DFT results

vdW-DF-cx predicts that the (010) face of MoSiTa in Ima2 (9.0 Å thin film) has a density of states within about 0.2 eV of the Fermi energy of 0.954 states/eV per atom.